{"compound": "MgCN2", "space_group": "Pnma", "method": "HSE06", "unit-cell parameter a [Å]": 10.84, "lattice constant b [Å]": 3.270, "lattice constant c [Å]": 4.793, "mass density [g/cm³]": 2.516, "mean nearest-neighbour (NN) spacing [Å]": 1.460, "minimum atomic pair distance r_min [Å]": 1.217}
{"compound": "cubic ZnTe (zinc telluride)", "space_group": "F4̄3m, cubic", "system": "Be substituting for Zn (Be_Zn), site fraction 1/16", "method": "r2SCAN", "unit-cell parameter a [Å]": 6.085, "mean dopant-site bond length (CN = 4) [Å]": 2.488, "change in average atomic volume [%]": -1.402}
{"compound": "orthorhombic Si₂GeSn", "space_group": "I2₁2₁2₁, orthorhombic", "method": "r2SCAN", "unit-cell parameter a [Å]": 5.757, "lattice constant b [Å]": 5.758, "lattice constant c [Å]": 11.62}
{"compound": "thortveitite-type indium digermanate", "system": "Ru substituting for In (Ru_In), site fraction 1/6", "method": "r2SCAN", "unit-cell parameter a [Å]": 6.660, "lattice constant b [Å]": 8.784, "lattice constant c [Å]": 4.907, "mean dopant-site bond length (CN = 6) [Å]": 2.065, "change in average atomic volume [%]": -1.657}
{"compound": "AlS", "space_group": "Fm-3m", "method": "r2SCAN", "unit-cell parameter a [Å]": 5.151, "mass density [g/cm³]": 2.869, "mean nearest-neighbour (NN) spacing [Å]": 2.576, "average distance from S to its 6 nearest neighbors [Å]": 2.576}
{"compound": "Rb2PdO2", "space_group": "Cmc21", "system": "Cs substituting for Rb (4-fold site), 1 in 12", "method": "HSE06", "unit-cell parameter a [Å]": 3.190, "lattice constant b [Å]": 11.50, "lattice constant c [Å]": 10.18, "mean dopant-site bond length (CN = 4) [Å]": 2.889, "change in average atomic volume [%]": 1.233}
{"compound": "orthorhombic Ca₂MgPd₂", "space_group": "Immm, orthorhombic", "method": "r2SCAN", "unit-cell parameter a [Å]": 4.314, "lattice constant b [Å]": 5.903, "lattice constant c [Å]": 8.914, "mass density [g/cm³]": 4.642, "mean nearest-neighbour (NN) spacing [Å]": 2.839, "minimum atomic pair distance r_min [Å]": 2.664}
{"compound": "AcSCl", "space_group": "F-43m", "system": "Br substituting for Cl, 1 in 16", "method": "r2SCAN", "unit-cell parameter a [Å]": 7.071, "mean dopant-site bond length (CN = 4) [Å]": 3.127, "change in average atomic volume [%]": 0.492}